compound, case, functional, remark, c-axis longitudinal acoustic velocity with piezoelectric stiffening [km s⁻¹]
"calcium- and tantalum-codoped wurtzite GaN, with 16.7% and 8.33% of cation sites occupied, respectively", "fully relaxed, single Ga36Ca8Ta4N48 SQS", HSE06, not checked against measurements, 6.69
wurtzite-type Al0.75Sc0.25N with boron substituted on 8.33% of the cation sites, "(0001) film, in-plane biaxial strain +1%, a single quasi-random Al32Sc12B4N48 configuration", r2SCAN, not checked against measurements, 9.20